First-principles data

F8PTa (Cmmm) by PBE+D3(BJ) => lowest q = 0 optical phonon frequency ν_opt (minus sign if imaginary) -240.9 1/cm
AlNbRu2 (Fm-3m) by GGA-PBEsol => lowest q = 0 optical phonon frequency ν_opt (minus sign if imaginary) 203.4 1/cm
Mg3S2Se (P-3m1), +1% biaxial strain in the (11-20) plane by DFT-LDA => lowest q = 0 optical phonon frequency ν_opt (minus sign if imaginary) 109.5 1/cm, average electronic part of the relative permittivity 5.894
AsGaInN (P3m1) by optB88-vdW => lowest q = 0 optical phonon frequency ν_opt (minus sign if imaginary) 24.83 1/cm
Ba2ZnMoO6 (Fm-3m), at 16 GPa by GGA-PBE (remark: doubtful) => lowest q = 0 optical phonon frequency ν_opt (minus sign if imaginary) 133.7 1/cm
In2GaP2As (Imm2) by r²SCAN => lowest q = 0 optical phonon frequency ν_opt (minus sign if imaginary) 69.73 1/cm
SiTh2 (I4/mcm) by r²SCAN => lowest q = 0 optical phonon frequency ν_opt (minus sign if imaginary) -62.66 1/cm
ordered CuI0.25Cl0.75 (P-43m) by MACE-MPA-0 (machine-learned potential) => lowest q = 0 optical phonon frequency ν_opt (minus sign if imaginary) 40.28 1/cm
BCT-OZn by GGA-PBEsol => lowest q = 0 optical phonon frequency ν_opt (minus sign if imaginary) 37.84 1/cm
Pt2AgZn (Pmmm), +1% biaxial strain in the (100) plane by PET-MAD-S 1.6 (machine-learned potential) => lowest q = 0 optical phonon frequency ν_opt (minus sign if imaginary) 69.92 1/cm
Na4IrO4 (I4/m), at 15 GPa by PET-OMAD-S (machine-learned potential) => lowest q = 0 optical phonon frequency ν_opt (minus sign if imaginary) 173.9 1/cm
In6N5P (P3m1) by PET-OMat-S (machine-learned potential) => lowest q = 0 optical phonon frequency ν_opt (minus sign if imaginary) 35.94 1/cm
PdPt2RuSi4 (Pm) by PET-OMat-S (machine-learned potential) => lowest q = 0 optical phonon frequency ν_opt (minus sign if imaginary) 71.08 1/cm
TaTi (Cmmm), in the TiW lattice by PET-OMat-S (machine-learned potential) => lowest q = 0 optical phonon frequency ν_opt (minus sign if imaginary) -26.78 1/cm
Sc2MgTl (Fm-3m), on the lattice of Li2MgTl by GGA-PBE => lowest q = 0 optical phonon frequency ν_opt (minus sign if imaginary) 161.5 1/cm
Al2CoPt (P4/mmm) by GGA-PBEsol => lowest q = 0 optical phonon frequency ν_opt (minus sign if imaginary) 126.9 1/cm
GeO8SiSn2 (P3) by SevenNet-l3i5 (machine-learned potential) => lowest q = 0 optical phonon frequency ν_opt (minus sign if imaginary) -78.88 1/cm
Ga3AlAs3Sb (Amm2) by PET-OMAD-S+D3(BJ) (machine-learned potential) => lowest q = 0 optical phonon frequency ν_opt (minus sign if imaginary) 45.07 1/cm
AlAs2Tl (P4/mmm), under 3 GPa by GGA-PBEsol => lowest q = 0 optical phonon frequency ν_opt (minus sign if imaginary) 56.11 1/cm
B2 TiRu (Pm-3m), -1.2% uniaxial strain along [110] by PET-OMat-S (machine-learned potential) => lowest q = 0 optical phonon frequency ν_opt (minus sign if imaginary) 212.2 1/cm
AuAlSe2, sheet, +3% biaxial strain in its plane by GGA-PBE => lowest q = 0 optical phonon frequency ν_opt (minus sign if imaginary) -70.01 1/cm
orthorhombic NaTaO3 (Pnma) by GGA-PBEsol => lowest q = 0 optical phonon frequency ν_opt (minus sign if imaginary) 60.49 1/cm, average electronic part of the relative permittivity 5.340, long-wavelength refractive index n∞ averaged over polarisation directions 2.311
rock-salt NZr, biaxial ε∥ = +2%, (001) plane by PET-OMAD-S (machine-learned potential) => lowest q = 0 optical phonon frequency ν_opt (minus sign if imaginary) 445.5 1/cm
AlNbO4 (I41/a) by SevenNet-l3i5 (machine-learned potential) => lowest q = 0 optical phonon frequency ν_opt (minus sign if imaginary) 157.9 1/cm
ordered Hg0.5Zn0.5S (P3m1), (10-10) biaxial strain, ε∥ = +1%, ε⊥ = 0 by PBE+D3(BJ) => lowest q = 0 optical phonon frequency ν_opt (minus sign if imaginary) 28.80 1/cm
Ag3NbS4 (P-43m) by MACE-MPA-0 (machine-learned potential) => lowest q = 0 optical phonon frequency ν_opt (minus sign if imaginary) 42.00 1/cm
rutile O2Ti, (001) biaxial strain, ε∥ = +1.5%, ε⊥ = 0 by GGA-PBEsol (remark: doubtful) => lowest q = 0 optical phonon frequency ν_opt (minus sign if imaginary) -63.11 1/cm
hcp Al (P63/mmc) by GGA-PBE => lowest q = 0 optical phonon frequency ν_opt (minus sign if imaginary) 132.7 1/cm
AlAs2Ga2N (P3m1) by GGA-PBEsol => lowest q = 0 optical phonon frequency ν_opt (minus sign if imaginary) 52.93 1/cm
AgK5Se3 (P-62m) by SevenNet-l3i5 (machine-learned potential) => lowest q = 0 optical phonon frequency ν_opt (minus sign if imaginary) 28.36 1/cm
O6Pb2SnTi (Pmm2) by GGA-PBEsol => lowest q = 0 optical phonon frequency ν_opt (minus sign if imaginary) -32.16 1/cm
PtS2 (P-3m1) by optB88-vdW => lowest q = 0 optical phonon frequency ν_opt (minus sign if imaginary) 288.9 1/cm